B1 magnesium monoxide, pair made of a Na substitutional on Mg and a Mg-site vacancy, charge -1, spin 1, about C2v symmetry, nucleus: Mg with 6 O at 2.02 to 2.16 Å, 2.02 Å from the atom with the most spin, mean of 2 alike / DD-PBE0 on HSE06 geometries / ²⁵Mg quadrupolar coupling constant C_Q 2.83 MHz / spin density integrated over the atom's Voronoi cell -0.005 electrons
hexagonal boron nitride, pair made of a Mg substitutional on B and an O substitutional on N, at the measured lattice, charge +1, spin 1/2, about Cs symmetry, nucleus: Mg with 1 O at 1.95 Å and 3 N at 1.95 to 2.12 Å, part of the defect, 1.95 Å from the atom with the most spin / DD-PBE0 on HSE06 geometries / ²⁵Mg quadrupolar coupling constant C_Q -11.7 MHz / spin density integrated over the atom's Voronoi cell -0.001 electrons